DFT results

crystal	space group	theory	polycrystalline longitudinal elastic wave velocity vl [km s⁻¹]	polycrystalline shear wave velocity [km s⁻¹]	Debye temperature from elastic constants [K]
NaAg3HfTe4	P-43m	PET-MAD-S 1.6 (machine-learned potential)	2.603	1.147	120.7
La3GeN	Pm-3m	PET-OMat-S (machine-learned potential)	4.366	2.486	279.8